LiGdMg<sub>2</sub>(BF<sub>4</sub>)<sub>8</sub> (space group P-1, No. 2) by r²SCAN+rVV10 (remark: the magnetic order is undecided) -> maximum on-site magnetic moment 6.84 μB, magnetic polarization J 0.17 T, energy of the lowest non-ferromagnetic order relative to the ferromagnetic state 0.0 meV per magnetic atom
paramontroseite VO<sub>2</sub> (space group Pnma, No. 62) by r²SCAN+U -> maximum on-site magnetic moment 0.80 μB, magnetic polarization J 0.36 T, energy of the lowest non-ferromagnetic order relative to the ferromagnetic state 8 meV per magnetic atom